1. aluminum molybdenum oxide (Al2MoO6) [#136], (101) slab, O termination above Al, O, O and Mo, from the bulk band edges: HSE06 hybrid DFT EA 5.39 eV
2. gallium aluminum nitride (GaAl2N3) [#9], silicon-for-aluminum substitution, Wyck. 4a, frac. coords. 0.5 0.08 0.5: HSE06 hybrid DFT (+/0) CTL above the VBM 4.49 eV, (+/0) CTL below the CBM 0.07 eV
3. quartz-type germanium oxide, vacancy–hafnium complex (V_Ge–Hf_Ge): PBE0 (remark: Hf_Ge–v_Ge(-2) can rearrange into a lower defect; v_Ge can rearrange into a lower defect) E_bind for (Hf_Ge-V_Ge)²⁻ formed from Hf_Ge⁰ + V_Ge²⁻ (> 0 is attractive) 1.56 eV
4. indium iridium oxide (InIrO4) [#14], (001) slab, O termination above O and InIr: r2SCAN meta-GGA surface energy γ 1.53 J/m2
5. strontium copper oxide (Sr2Cu2O5) [#55], neutral strontium vacancy, Sr-rich: r2SCAN meta-GGA unrelaxed defect formation energy 10.36 eV, total magnetic moment change ΔM 0.0 μ_B
6. Mn3Co4Ga intermetallic [#139], (001) slab, 2 Co termination above 2 Mn: r2SCAN meta-GGA workfunction 4.20 eV
7. monoclinic zirconium oxide [#14], fluorine–hafnium complex (F_i–Hf_Zr): r2SCAN meta-GGA (remark: Hf_Zr–F_i(+1) can rearrange into a lower defect; Hf_Zr–F_i can rearrange into a lower defect; F_i(+1) can rearrange into a lower defect; F_i can rearrange into a lower defect) E_bind for (Hf_Zr-F_i)⁺ formed from Hf_Zr⁰ + F_i⁺ (> 0 is attractive) 0.02 eV
8. fergusonite yttrium niobate, oxygen interstitial: HSE06 hybrid DFT (remark: further charges may be stable) (2+/0) CTL above the VBM 0.72 eV, (2+/0) CTL below the CBM 4.51 eV, (0/2-) CTL above the VBM 2.80 eV, (0/2-) CTL below the CBM 2.44 eV
9. Ir3Si5 [P21/c], Ge on Si's site, site 4e at 0.45 0.22 0.31, in the growth that favours it most: r²SCAN with HSE06 band edges defect formation enthalpy with the Fermi energy at midgap 0.02 eV
10. TiNi0.75Cu0.25Si [Pnma], random alloy: r2SCAN meta-GGA heat of mixing 6.9 meV per atom, mixing enthalpy interaction parameter 0.111 eV per shared site, D_calc 5.73 g/cm3, relative volume deviation from Vegard's law 0.0 %
11. 4H-silicon carbide, vacancy–boron complex (V_Si–B_Si): r2SCAN meta-GGA (remark: B_Si–v_Si(-4) may not be converged; B_Si–v_Si can rearrange into a lower defect) (3-/4-) CTL above the VBM 2.66 eV
12. Cu2Zn0.75Mg0.25SiSe4 [#31], configurationally random alloy: r2SCAN meta-GGA mean first-shell distance R for Zn–Se pairs 2.48 Å, mean first-shell distance R for Mg–Se pairs 2.58 Å